PBEsol run on silver at the Σ5 [001](210) symmetrical tilt grain boundary in fcc iridium, solute concentration per unit boundary area: 1.21 nm⁻² (remark: the same calculation in r2SCAN missed its lab check) finished: energy change on moving the solute from its most stable bulk Ir site to the most stable segregation site (negative if bound) = -0.98 eV